Calculated properties

When Ca/Si co-substituted AlN in the layered hexagonal phase, kept flat, with cation-site fractions of 8.33% and 8.33%, respectively (in-plane lattice fixed to that of wurtzite (0001) at +1% biaxial strain, one Al₄₀Ca₄Si₄N₄₈ special quasirandom structure) is calculated with r2SCAN+rVV10, the volume per cation is 19.23 Å3, the unit-cell c/a ratio is 1.391 and the in-plane film stress, averaged over the two in-plane directions (tensile > 0) is -26.3 GPa. We ran r2SCAN+rVV10 on lutetium-doped wurtzite GaN (8.33% of cation sites) ((0001)-oriented film at 0% biaxial strain, single Ga₄₄Lu₄N₄₈ special quasirandom structure, lowest unconstrained polarization-switching path found for 48 formula units) and found that its volume per cation at the transition state is 23.82 Å3, its lattice parameter ratio c/a of the transition-state structure is 1.646 and its calculated energy gap (at the transition state) is 2.20 eV. We ran r2SCAN+rVV10 on antipolar orthorhombic (Pbca) ZrO2 with Si on 6.25% of the cation sites (clamped to the polar phase's (001) plane at -1% biaxial strain, in its own lowest orientation, one quasi-random Zr30Si2O64 cell) and found that its volume per cation is 33.30 Å3 and its in-plane film stress, averaged over the two in-plane directions (tensile > 0) is 0.9 GPa. We ran r2SCAN+rVV10 on polar orthorhombic (Pca21) Hf0.5Zr0.5O2 with Gd on 12.5% of the cation sites, Ti on 6.25% of the cation sites and compensating vacancies on 3.12% of the O sites (stress-free, one quasi-random Hf13Zr13Gd4Ti2O62 cell) (remark: the polar phase is strongly distorted) and found that its volume per cation is 33.99 Å3 and its mean polar displacement of the anions from their fluorite sites is 0.215 Å. When monoclinic (P21/c) Hf0.5Zr0.5O2 with Al on 6.25% of the cation sites and compensating vacancies on 1.56% of the O sites (clamped to the polar phase's (111) plane at +3% biaxial strain, in its own lowest orientation, one quasi-random Hf15Zr15Al2O63 cell) is calculated with r2SCAN+rVV10, the volume per cation is 33.69 Å3 and the in-plane film stress, averaged over the two in-plane directions (tensile > 0) is -0.3 GPa. We ran r2SCAN+rVV10 on zinc-blende-type Al₀.₈₃Sc₀.₁₇N alloyed with In at a cation fraction of 8.33% (fully relaxed, single Al₃₆Sc₈In₄N₄₈ SQS) and found that its volume per cation is 22.74 Å3. When polar orthorhombic (Pca21) ZrO2 with La on 3.12% of the cation sites, Ga on 3.12% of the cation sites and compensating vacancies on 1.56% of the O sites (stress-free, one quasi-random Zr30LaGaO63 cell, uniform polarization reversal with oxygen crossing the cation planes, through Pbcm) is calculated with r2SCAN+rVV10, the volume per cation at the transition state is 33.28 Å3 and the calculated energy gap (at the transition state) is 3.96 eV. We ran r2SCAN+rVV10 on layered hexagonal AlN alloyed with Sc (41.7% of the cation sublattice), flat layers imposed (in-plane lattice fixed to that of wurtzite (0001) at -3% biaxial strain, one Al₂₈Sc₂₀N₄₈ special quasirandom structure) and found that its volume per cation is 20.66 Å3, its unit-cell c/a ratio is 1.444 and its in-plane film stress, averaged over the two in-plane directions (tensile > 0) is -43.5 GPa. When polar orthorhombic (Pca21) ZrO2 with Ti on 6.25% of the cation sites ((111) film at +1% biaxial strain, one quasi-random Zr30Ti2O64 cell) is calculated with r2SCAN+rVV10, the volume per cation is 34.01 Å3, the mean polar displacement of the anions from their fluorite sites is 0.261 Å and the in-plane film stress, averaged over the two in-plane directions (tensile > 0) is 2.6 GPa. We ran r2SCAN+rVV10 on layered hexagonal (held flat) Ga0.75Sc0.25N with B on 12.5% of the cation sites (stress-free, one quasi-random Ga30Sc12B6N48 cell) and found that its volume per cation is 22.50 Å3 and its unit-cell c/a ratio is 1.446. When polar Pca2₁ ZrO₂ containing Ba on 3.12% of cation sites together with compensating O-site vacancies on 1.56% of O sites (Zr₃₁BaO₆₃ SQS supercell, one configuration, matched to the polar phase's (001) plane at 0% biaxial strain, own lowest-energy orientation) is calculated with r2SCAN+rVV10, the volume per cation is 34.22 Å3 and the in-plane film stress, averaged over the two in-plane directions (tensile > 0) is 0.0 GPa. When polar orthorhombic (Pca21) ZrO₂ with Ge on 6.25% of the cation sites ((001)-oriented film at +1% biaxial strain, single Zr₃₀Ge₂O₆₄ special quasirandom structure) is calculated with r2SCAN+rVV10, the volume per cation is 34.32 Å3, the mean polar displacement of the anions from their fluorite sites is 0.218 Å and the in-plane film stress, averaged over the two in-plane directions (tensile > 0) is 3.7 GPa. We ran r2SCAN+rVV10 on polar orthorhombic (Pca21) ZrO2 with In on 6.25% of the cation sites and compensating vacancies on 1.56% of the O sites ((111) film at -2% biaxial strain, one quasi-random Zr30In2O63 cell) and found that its volume per cation is 33.34 Å3, its mean polar displacement of the anions from their fluorite sites is 0.276 Å and its in-plane film stress, averaged over the two in-plane directions (tensile > 0) is -7.6 GPa. We ran r2SCAN+rVV10 on Sc-doped tetragonal (P42/nmc) HfO₂ with Sc on 6.25% of cation sites and compensating vacancies on 1.56% of O sites (Hf₃₀Sc₂O₆₃ SQS supercell, one configuration, matched to the polar phase's (001) plane at -2% biaxial strain, own lowest-energy orientation) and found that its volume per cation is 32.01 Å3 and its in-plane film stress, averaged over the two in-plane directions (tensile > 0) is -8.4 GPa. We ran r2SCAN+rVV10 on wurtzite Zn0.67Mg0.33O with Sn on 2.08% of the cation sites and compensating vacancies on 2.08% of the cation sites (stress-free, one quasi-random Zn30Mg16SnO48 cell, lowest unconstrained path found for polarization reversal in 48 formula units) and found that its volume per cation at the transition state is 22.71 Å3, its lattice parameter ratio c/a of the transition-state structure is 1.351 and its calculated energy gap (at the transition state) is 2.15 eV. We ran r2SCAN+rVV10 on indium-doped wurtzite AlN (16.7% of cation sites) (fully relaxed, single Al₄₀In₈N₄₈ SQS) and found that its volume per cation is 22.22 Å3, its unit-cell c/a ratio is 1.608 and its mean u parameter is 0.3806.